Simulation summary

We ran PBE on InGaAl2P3N (Pm) and found that its mean N–neighbor distance (4 nearest neighbors) is 2.144 Å and its mean P–neighbor distance (4 nearest neighbors) is 2.396 Å. When monoclinic Ga$_{2}$In$_{6}$As$_{7}$N (Pm) is calculated with PBEsol, the mean N–neighbor distance (4 nearest neighbors) is 2.188 Å and the mean As–neighbor distance (4 nearest neighbors) is 2.592 Å.